Simulation summary

CH₂C(CH₂)CH₂O* decomposition to tmm* and O* over Ru(101̄1) (tmm: trimethylenemethane) was studied in harmonic transition-state theory on optB88-vdW//rev-vdW-DF2 (remark: the same calculation in rev-vdW-DF2 missed its lab check on barriers), where its decadic logarithm of the forward rate coefficient in s⁻¹ at 200 °C equals 7.9, its decadic logarithm of the forward rate coefficient in s⁻¹ at 300 °C equals 8.9, its decadic logarithm of the forward rate coefficient in s⁻¹ at 400 °C equals 9.6 and its log10 of the reverse rate constant in s⁻¹ at 300 °C, per site at unit coverages equals -1.5.

A Ga atom (bonded to 5 O; to 4 O without the defect; 3.35 Å from the defect) at an O vacancy (charge +2; the missing O was bonded to 1 In and 2 Ga; nearest metals Ga at 2.1 Å, In at 2.2 Å, Ga at 2.4 Å, Zn at 3.0 Å and Ga at 3.0 Å) in a-InGaZnO₄ obtained at a quenching rate of 270 K ps⁻¹ was studied in LAK on r²SCAN geometries (remark: such values missed their lab check; a learned potential made the glass; includes a lasting rearrangement of the glass), where its ⁷¹Ga C_Q equals 10.1 MHz.

Interstitial W in 4H-SiC (space group P63mc) (4H polytype, charge +1, spin 1/2, about C3v symmetry, nucleus: Si with 4 C at 1.83 to 1.88 Å, 3.99 Å from the atom with the most spin, mean of 3 alike) was studied in r²SCAN on HSE06 geometries (remark: the isotropic part lacks core polarization), where its ²⁹Si a_iso equals 3.11 MHz and its ²⁹Si dipolar hyperfine coupling T (A∥ = a_iso + 2T) equals -0.49 MHz.

A C atom (bonded to 3 H and N; C-N 1.47 Å; one of 6 alike) of intact adsorbed Ti(NMe2)4 on bare RuAl(110) surface (adsorbed at an areal density of 1.00/nm²) was studied in r²SCAN+rVV10, where its d_min(C–H) equals 1.08 Å, its maximum C–H bond length equals 1.10 Å and its Δz above the uppermost heavy atom of the adsorbate-free surface equals 3.0 Å.

The reaction O-H* + Ge2H6 → O-GeH2(GeH3)* + H2 on amorphous SiO2 with 4.1 OH per nm² (1.45 nm² cell, gas at 10 Pa) was studied in transition-state theory on ωB97M-V//r²SCAN+rVV10 (remark: r2SCAN+rVV10 missed its lab check on sticking probabilities; one patch of a glass that a learned potential made; the slab has a lower form), where its Arrhenius activation energy for reaction from the adsorbed state (250 °C) equals 1.77 eV, its log k (base 10, k in s⁻¹) for the surface reaction from the adsorbed state at 250 °C equals -5.3, its log10 of the rate constant of the reverse reaction in s⁻¹ at 250 °C equals -6.6 and its log10 of the reaction probability per impingement at T = 250 °C equals -16.5.

Within HSE06, a carbon-on-gallium substitution (C(Ga)) in ordered Ga₀.₁₂₅Al₀.₈₇₅N (space group Cm) (chemically ordered alloy) (remark: this method missed its lab check) is found to have a highest thermodynamically stable charge state of 1 e and a lowest stable charge state q of -1 e.

Within r²SCAN with HSE06 band edges, a tungsten-on-yttrium substitution (W(Y)) in rhombohedral YOF (using elemental reference phases for the atomic chemical potentials) (remark: not checked against measurements) is found to have a midgap formation energy of 6.97 eV and a preferred defect charge q with the electron chemical potential at mid-gap of 2 e.

The reaction WF6 → WF5* + F* (with one of the surface's OH pulled off it and onto the W in the product's settled form, so that the unit has no bond to the surface) on Cu₂O(100) with 5.6 bridging OH per 100 Å² (model for the native oxide on copper) (10 Pa gas pressure, 1.43 nm² cell) was studied in transition-state theory on optB88-vdW//r²SCAN+rVV10 (remark: r2SCAN+rVV10 missed its lab check on sticking probabilities; a lower path may exist; a product has no bond to the surface, and might desorb; the product can fall back, so it assumes a further step that takes 1 s; with estimated vibrations), where its log10 of the site-normalised net rate (s⁻¹) at 150 °C, parallel reactions not considered equals -5.1, its log10 of the site-normalised net rate (s⁻¹) at 250 °C, parallel reactions not considered equals -6.6, its log10 of the site-normalised net rate (s⁻¹) at 350 °C, parallel reactions not considered equals -7.7 and its log10 of the site-normalised net rate (s⁻¹) at 450 °C, parallel reactions not considered equals -8.5.